First-principles data

## substitutional nitrogen impurity (N_O) in amorphous In-Ga-Zn-O of composition In:Ga:Zn = 5:1:6, at an O site originally bonded to In at 1.99 Å, In at 2.19 Å, In at 2.20 Å, In at 2.24 Å, Fermi level at the conduction band minimum, against ½N2 and ½O2
HSE06 (relaxed in HSE06) results
remark: a learned potential made the glass; not checked against measurements, and a related check on crystals missed; one site in one model
formation energy (charge +1): 5.39 eV
formation energy (charge 0): 4.79 eV
formation energy (charge -1): 3.36 eV

## Be + Rb system (two neutral atoms in free space), lowest electronic state found, head-on collision, by centre-of-mass energy
scalar-relativistic r2SCAN results
remark: not checked against measurements
distance of closest approach (at 1000 eV): 0.3394 Å
distance of closest approach (at 3000 eV): 0.1983 Å

## wurtzite-type GaN with lutetium substituted on 8.33% of the cation sites, (0001) film at -1% biaxial strain, one quasi-random Ga44Lu4N48 cell
DFT-LDA results
remark: not checked against measurements
static permittivity perpendicular to c (at fixed strain): 9.78
static permittivity along c (at fixed strain): 11.05

## diamond cubic Si [Fd-3m], magnesium interstitial defect (Mg_i), net spin 0 μB at charge +2 and 1 μB at charge +1
HISS results
remark: depends on the cell's size; such values missed their lab check
vertical emission energy if radiative (electron capture at charge +2): 0.25 eV
vertical photoionization energy (electron release from charge +1): 0.26 eV
vertical emission energy if radiative (hole capture at charge +1): 1.16 eV
vertical photoionization energy (hole release from charge +2): 1.17 eV

## amorphous Al2O3 with 7.2 OH per nm², MoCl5 adsorbed on a full inhibitor layer of phenol (bound by phenol + OH* → C6H5O* + H2O; 3.6 per nm²), less one molecule per cell,, 1.11 nm² cell
transition-state theory on optB88-vdW//r2SCAN+rVV10 results
remark: not checked against measurements; one patch of a glass that a learned potential made; the slab has a lower form; with estimated vibrations
Arrhenius activation energy of molecular desorption (400 °C): 1.42 eV
log10 of the rate constant of molecular desorption in s⁻¹ (250 °C): 3.9
log10 of the rate constant of molecular desorption in s⁻¹ (400 °C): 7.0
log10 of the rate constant of molecular desorption in s⁻¹ (550 °C): 8.9

## a-Si4O5N2, reaction Si-O + HF → Si-F + H-O of one molecule with one Si-O bond, at one 1.59 Å bond picked as typical, with the attacked Si bonded to 4 O, and the leaving O to 2 Si at an angle of 128° to the bond
PBE0-D3(BJ) on r2SCAN+rVV10 geometries results
remark: a learned potential made the glass
calculated gap of the cell at Γ (before the molecule comes): 6.73 eV
calculated gap of the cell at Γ (with the molecule beside it, before it reacts): 6.78 eV

## pristine TiN(100), reaction MoCl5 → MoCl5* (between the inhibitors) at a full inhibitor layer of 1-hexyne (bound by BuCCH → C6H9* + ½ H2; 5.6 per nm²), 1.78 nm² cell, gas at 10 Pa
transition-state theory on optB88-vdW//r2SCAN+rVV10 results
remark: not checked against measurements; from a constrained structure, not a true saddle; the adsorbed precursor is ionized, so this holds only at about one per cell; the inhibitors move aside, over an unknown barrier; the top may be a constrained point on the way into the layer; with estimated vibrations
log10 of the rate constant of the reaction from the adsorbed state in s⁻¹ (400 °C): 3.5

## single Ru adatom on the Rh(110) surface
r2SCAN+rVV10 results
remark: this method missed its lab check on metal adatoms; functionals disagree on its spin; the slab's magnetism may be an artefact
adsorption energy from the free atom (negative if bound): -5.540 eV

## a-InGaZnO (In:Ga:Zn = 5:1:3), O atom (neighbours Ga at 1.84 Å (which has 4 O), In at 2.09 Å (5 O), In at 2.14 Å (6 O)), defect-free, quenched sample 2, 1 eV broadening, energy scale calibrated to ZnO's measured peak
r2SCAN with a full core hole results
remark: such values missed their lab check; a learned potential made the glass
onset of the O K-edge absorption (where the cross-section reaches 0.25 Mb): 532.24 eV
centroid of the O K-edge absorption (over 528 to 548 eV): 538.07 eV
peak energy of the O K-edge absorption (1st of 3 peaks): 534.2 eV
peak energy of the O K-edge absorption (2nd of 3 peaks): 536.7 eV
peak energy of the O K-edge absorption (3rd of 3 peaks): 539.8 eV

## cyclo[CH2CH2CH2CH2CH] adsorbed on Sc/Si-terminated ScSi(010) (axes c < a < b)
RPBE//rev-vdW-DF2 results
remark: the same calculation in rev-vdW-DF2 missed its lab check; the program warned about an electronic state
formation energy (against CH4(g) and H2(g)): 4.72 eV

## HfO2 [Pca2_1], copper interstitial defect (Cu_i)
DD-RSH-CAM results
remark: a lower state may be missing; the carriers may be the host's own; less sure for a partly filled d or f shell; a charge may not be stable; this method missed its lab check
transition level above valence band (+3/+2): 0.20 eV
transition level below conduction band (+3/+2): 6.90 eV

## a-GeSe2, reaction Se-Se + HF → Se-F + H-Se of one molecule with one Se-Se bond, at one 2.41 Å bond picked for a low transition state and for a low product, with the attacked Se bonded to 1 Ge and 1 Se, and the leaving Se to 1 Ge and 1 Se at an angle of 86° to the bond
transition-state theory on r2SCAN+rVV10 results
remark: not checked against measurements; a learned potential made the glass; no tunnelling or back reaction
log10 of the prefactor in s⁻¹ (including the zero-point term, 25 °C): 12.9
log10 of the rate constant in s⁻¹ (once the molecule is beside the bond, 400 °C): 1.1
log10 of the rate per bond in s⁻¹ (in equilibrium with the gas at 1 bar, 400 °C): -0.8
log10 of the prefactor in s⁻¹ (including the zero-point term, 400 °C): 11.7
log10 of the rate constant in s⁻¹ (once the molecule is beside the bond, 900 °C): 5.3
log10 of the rate per bond in s⁻¹ (in equilibrium with the gas at 1 bar, 900 °C): 1.9